Computed values

Within r2SCAN+rVV10, the reaction Ti(NMe2)4 → Ti(NMe2)3* + NMe2* (Ti(NMe2)4 = tetrakis(dimethylamido)titanium) at a full inhibitor layer of butanethiol (bound by BuSH → C4H9S* + ½ H2; 5.7 per nm²) on Ru (0001), bare (1.57 nm² periodic slab model) (remark: not checked against measurements; a surface atom is drawn up, over an unknown barrier; the top may be a constrained point on the way into the layer) is found to have a transition-state energy (relative to the separated reactants) of 7.07 eV and a shift of the transition-state energy by the inhibitor (inhibited less uninhibited surface, each at its best site) of 10.06 eV. Within r2SCAN on r2SCAN+rVV10 geometries, the reaction P=O + H2O → P(OH)-OH of one molecule with one P=O bond in B- and P-doped silica glass with B:P:Si = 3:2:14 (simulated as Si₂₈B₆P₄O₇₅) (at one 1.45 Å bond picked as typical, with the attacked P bonded to O at 1.45, O at 1.57, O at 1.57 and O at 1.58 Å, and the double bond's O to P at 1.45 Å, the 2nd of 2 such) (remark: barely checked against measurements; the glass is a bond-switching model; probably about 0.2 eV too low, to judge by coupled cluster on molecules) is found to have a transition-state energy (relative to the free gas and the empty glass) of 1.07 eV and an activation barrier (from the molecule's lowest state beside the bond) of 1.70 eV. The reaction N-H* + MoOCl4 → N-MoOCl3* + HCl on AlN(0001), with NH2 on three in four of the top Al atoms and NH3 on the rest (1.00 nm² cell) was studied in optB88-vdW//r2SCAN+rVV10 (remark: r2SCAN+rVV10 missed its lab check on barriers; other bonds change too; the polar slab has an unscreened field), where its transition-state energy (relative to the separated reactants) equals -0.12 eV. Within r2SCAN on r2SCAN+rVV10 geometries, the reaction Si-Si + HCl → Si-Cl + H-Si of one molecule with one Si-Si bond in a-SiC:H with 42 at.% H (modeled as Si₄₀C₄₄H₆₀) (single reaction site chosen for low E_TS, 2.4 Å bond, first shell of attacked Si: 3 C and 1 Si, of leaving Si: 3 C and 1 Si, θ at the leaving atom = 96°, 101° and 118° relative to the bond) (remark: barely checked against measurements; the glass is a bond-switching model; probably about 0.2 eV too low, to judge by coupled cluster on molecules) is found to have a transition-state energy (relative to the free gas and the empty glass) of 0.56 eV and an activation barrier (from the molecule's lowest state beside the bond) of 0.59 eV. The reaction MoO2Cl2 → MoO2Cl* + Cl* at a full inhibitor layer of trimethoxy(propyl)silane (bound by Si(nPr)(OMe)3 + H* → SiC5H13O2* + CH4O; 2.5 per nm²) on amorphous HfO₂ surface bearing 6.7 OH groups per nm² (1.19 nm² periodic slab model) was studied in r2SCAN+rVV10 (remark: not checked against measurements; from a constrained structure, not a true saddle; one patch of a glass that a learned potential made; the top may be a constrained point on the way into the layer), where its transition-state energy (relative to the separated reactants) equals -0.26 eV and its shift of the transition-state energy by the inhibitor (inhibited less uninhibited surface, each at its best site) equals 1.48 eV. Within rev-vdW-DF2//r2SCAN+rVV10, the reaction ZrCl4 → ZrCl3* + Cl* at a full inhibitor layer of (dimethylamino)trimethylsilane (bound by SiMe3(NMe2) → SiC5H14N* + ½ H2; 2.0 per nm²), less one molecule per cell, on W (110), bare (1.48 nm² periodic slab model) (remark: not checked against measurements) is found to have a transition-state energy (relative to the separated reactants) of -3.20 eV, an activation barrier (from the adsorbed state) of 0.35 eV and a reaction energy (from the separated reactants to the adsorbed products) of -3.21 eV. The reaction C4H9S* + H2O → BuSH + OH* at a full inhibitor layer of butanethiol (bound by BuSH → C4H9S* + ½ H2; 5.9 per nm²) on Mo (110), bare (1.54 nm² periodic slab model) was studied in r2SCAN+rVV10 (remark: this method missed its lab check on layers' densities and losses; a higher saddle may lie on the way), where its transition-state energy (relative to the separated reactants) equals 0.50 eV and its largest barrier from a minimum on the path itself equals 0.42 eV. The reaction O-H* + MoO2Cl2 → O-MoO2Cl* + HCl at a full inhibitor layer of isopropanol (bound by iPrOH + OH* → C3H7O* + H2O; 3.6 per nm²), less one molecule per cell, on amorphous Al₂O₃ surface bearing 7.2 OH groups per nm² (1.11 nm² periodic slab model) was studied in optB88-vdW//r2SCAN+rVV10 (remark: not checked against measurements; one patch of a glass that a learned potential made; the slab has a lower form), where its transition-state energy (relative to the separated reactants) equals -0.19 eV, its activation barrier (from the adsorbed state) equals 1.06 eV, its reaction energy (from the separated reactants to the adsorbed products) equals -0.58 eV and its reaction energy (from the separated reactants to the separated products) equals -0.34 eV.